Within r2SCAN meta-GGA, the (O_P + Mg_Ga) complex in zinc blende gallium phosphide (defect charge of -2) is found to have a Bader charge of one Ga atom 4.1 Å from the defect center of 0.78 e, a Bader charge of one Ga atom 4.4 Å from the defect center of 0.79 e, a 4-atom average of the P net atomic charge (Bader) at 4.4 Å from the defect center of -0.81 e and a 2-atom average of the Ga net atomic charge (Bader) at 4.5 Å from the defect center of 0.78 e.

Within r2SCAN meta-GGA, the (Zn_Ga + In_Ga) complex in monoclinic gallium oxide (defect charge -1, Ga site with CN = 6, host d(Ga–O) = 1.94–2.07 Å) is found to have a 2-atom average of the Ga net atomic charge (Bader) at 2.7 Å from the defect center of 2.00 e, a Bader charge of one O atom 3.2 Å from the defect center of -1.29 e, a Bader charge of one O atom 3.3 Å from the defect center of -1.29 e, a 2-atom average of the O net atomic charge (Bader) at 3.4 Å from the defect center of -1.30 e, a Bader charge of one Ga atom 4.0 Å from the defect center of 2.00 e and a Bader charge of one Ga atom 4.1 Å from the defect center of 2.00 e.